Calculated properties

r²SCAN on r²SCAN+rVV10 geometries run on Ge substituting for Al at the 180° domain wall on (10-10) in wurtzite AlN, zigzag IDB* wall, defect charge q = +1, A_wall = 93 Å² per defect (remark: not checked against measurements; uncorrected for its images' field, which can attract the wall) finished: binding energy of the defect to the domain wall, positive for attraction = 0.017 eV, magnitude of the energy change of the defect from one domain to the other = 0.000 eV